Computed values

crystal	space group	case	method	third-order force as a percentage of the second-order force for classical thermal displacements	four-phonon share of heat-carrying phonon scattering in per cent	coherence contribution to lattice thermal conductivity in percent
CrI3	C2/m	at 600 K	r2SCAN+U+rVV10	25	14	7
GeSiS3	P2_1/c	T/K = 300	r2SCAN+rVV10	16	11	7
InBeLa3S7	P6_3	T/K = 300	r2SCAN	19	5	14
HgCu2SiTe2Se2	Fmm2	T/K = 300	r2SCAN+rVV10	22	30	9
CuAu-type GaInAs2	-	T/K = 600	r2SCAN+rVV10	24	21	1
ZnSr2AsN	P2_1/m	T/K = 300	r2SCAN	19	8	3
CuSbAs2	I-42d	at 600 K	r2SCAN+rVV10	29	19	5
La2Cl5	P2_1/m	T/K = 600	r2SCAN+rVV10	28	12	15
Cr2MnNiO6	R3	T/K = 300	r2SCAN+U	13	2	1
TiMnCa2O6	P2_1/c	T/K = 600	r2SCAN+U	19	14	31
NiZnF4	Cmmm	T/K = 300	r2SCAN+U	21	11	3
AgMgGaTe3	Cm	at 300 K	r2SCAN+rVV10	23	26	3